DFT results

* In-Zn-O in the amorphous phase (In:Zn at. ratio 1:5), Zn atom (bonded to 4 O; to 5 O without the defect; 2.57 Å from the defect) at an O vacancy (charge +2; the missing O was bonded to 4 Zn; nearest metals Zn at 2.2 Å, Zn at 2.2 Å, Zn at 2.3 Å, Zn at 2.6 Å and In at 2.9 Å): HSE06 on r²SCAN geometries (remark: such values missed their lab check; a learned potential made the glass) zinc-67 quadrupolar coupling C_Q 19.6 MHz
* β-Si3N4(0001) with 6.0 NH2 and 6.0 NH per nm², reaction N-H* + N-Ti(NMe2)3* → (N)2Ti(NMe2)2* + HNMe2 (later ligand exchange; following N-H* + Ti(NMe2)4 → N-Ti(NMe2)3* + HNMe2; the grafted Ti is bonded to one NH of the surface), 1.50 nm² cell: transition-state theory on r²SCAN+rVV10 (remark: this method missed its lab check on barriers; may be largely strain) barrier-crossing rate constant at 100 °C expressed as log10(k/s⁻¹) -1.3, barrier-crossing rate constant at 200 °C expressed as log10(k/s⁻¹) 1.7, barrier-crossing rate constant at 300 °C expressed as log10(k/s⁻¹) 3.6, barrier-crossing rate constant at 400 °C expressed as log10(k/s⁻¹) 5.0
* initially bare MgO(100), with O replaced by 2 F at 11.4 per nm², recoil ejection of MgF4 from the surface, MgF4 kicked as a unit along the outward surface normal, shared ligands included, bound by 1 Mg-F and 7 F-Mg bonds, Mg 0.45 Å below the topmost atom, 1.41 nm² supercell, T = 0 K, one 23.88 eV recoil trajectory: r²SCAN molecular dynamics (remark: the fragment may still share charge with the slab where its flight was stopped) z(7.95 fs) − z(0) for MgF4 0.530 Å, z(15.8 fs) − z(0) for MgF4 1.02 Å, z(24.54 fs) − z(0) for MgF4 1.51 Å, z(34.27 fs) − z(0) for MgF4 2.02 Å, z(44.66 fs) − z(0) for MgF4 2.50 Å, z(57.92 fs) − z(0) for MgF4 3.07 Å
* gaseous W(CO)5(SMe2), name: pentacarbonyl(dimethyl sulfide)tungsten: ωB97M-V//ωB97X-D3(BJ) W 5d character of the vertically ionized orbital 61 %, O 2p character of the vertically ionized orbital 19 %, C 2p character of the vertically ionized orbital 14 %, √⟨r²⟩ of the orbital emptied upon vertical ionization 2.0 Å
* BH3(ads) on Rh(211) at a preadsorbed hfac coverage of 1.7 nm⁻², 1.78 nm² cell, hfac: hexafluoroacetylacetonate: r²SCAN+rVV10//rev-vdW-DF2 (remark: the same calculation in rev-vdW-DF2 missed its lab check on clean surfaces; the layer has a lower arrangement that the search missed; the search may have missed a lower arrangement of the layer; the slab's lower magnetic state isn't used) adsorption energy E_ads (negative = bound) -2.98 eV
* a-InGaZnO4 (low density, 4.75 g/cc), O atom (neighbours Zn at 1.89 Å (which has 4 O), Zn at 2.01 Å (4 O), In at 2.07 Å (5 O)), quenched structure 7, no defects, broadening of 1 eV, energy axis shifted so the ZnO peak matches experiment: LAK with a full core hole on r²SCAN geometries (remark: such values missed their lab check; a learned potential made the glass) O K-edge absorption onset at a cross section of 0.25 Mb 531.03 eV, O K-edge XAS intensity-weighted average energy (IWAE, 528–548 eV) 538.27 eV, photon energy of the 1st of 2 absorption maxima at the oxygen K edge 534.1 eV, O K-edge XAS peak position (peak 2 of 2) 541.3 eV
* a free-standing (011) film of 12 cation layers cut from polar orthorhombic (Pca21) ZrO2, polar axis c, bare: r²SCAN+rVV10 (remark: not checked against measurements; it may have no barrier to the lower form; only metastable; the k-mesh can miss a band edge) electron affinity from the bulk CBM at the positive polar surface 0.93 eV, electron affinity (EA) based on the bulk conduction band edge, on the face with negative polarisation charge 3.25 eV
* In diffusion along the coincidence interface of Cu(111) with N-terminated TiN(111), matched at 4:3 surface cells, rotated by 30°, TiN strained by -2.4% and -2.4%: RPBE (remark: the same calculation in r2SCAN missed its lab check; an idealized interface) activation energy for diffusion along [-101] (including any defect formation energy) 0.65 eV, activation energy for diffusion along [1-21] (including any defect formation energy) 0.65 eV, activation energy in the easiest direction minus the bulk value -0.82 eV, lowest grain-boundary diffusion activation energy relative to bulk, including the segregation energy -0.98 eV